First-principles data

According to r²SCAN, 4H-SiC:O (P63mc, 1.56% of C sites, [O] = 7.6×10²⁰ cm⁻³) (periodic array of neutral dopants, site beside 4 Si (quasi-cubic), at the undoped r2SCAN lattice, lowest competing form, site symmetry m) (remark: not checked against measurements) has an energy relative to the preferred form with site symmetry m of 0.08 eV, a mean NN distance dNN of O of 2.041 Å, a d_min(O–NN) of 1.676 Å, a largest distance from O to a nearest neighbor of 2.408 Å and a displacement of the O atom from its ideal lattice site of 0.72 Å.
According to r²SCAN, InGaZnO₄:V (R3m, 11.1% substitution on the In site, [V] = 1.4×10²¹ cm⁻³) (crystal with Ga and Zn in separate layers, periodic array of neutral dopants, at the undoped r2SCAN lattice, a competing form, site symmetry m) (remark: not checked against measurements) has an energy relative to the preferred form with site symmetry m of 0.03 eV, a mean NN distance dNN of V of 2.075 Å, a d_min(V–NN) of 2.056 Å, a largest distance from V to a nearest neighbor of 2.084 Å, a displacement of the V atom from its ideal lattice site of 0.01 Å and a supercell magnetic moment per dopant atom of 2 μB.
At the r²SCAN level, 1.3×10²¹ cm⁻³ V-doped SiC (polytype 4H, P63mc, C-site dopant fraction 2.78%) (periodic array of neutral dopants, site beside 4 Si (hexagonal), at the undoped r2SCAN lattice, second-lowest competing form, site symmetry 3m) (remark: not checked against measurements) shows an energy relative to the preferred form with site symmetry m of 0.44 eV, a mean NN distance dNN of V of 2.295 Å, a d_min(V–NN) of 2.172 Å, a largest distance from V to a nearest neighbor of 2.843 Å, a displacement of the V atom from its ideal lattice site of 1.20 Å and a supercell magnetic moment per dopant atom of 1 μB.